Simulation summary

| formula | space group | functional | ΔEf [eV per atom] |
|---|---|---|---|
| V4Au2CN | P-3m1, trigonal | N12 | -0.53 |
| Na2ThSb2 | P-3m1, trigonal | DFT (r2SCAN) | -0.82 |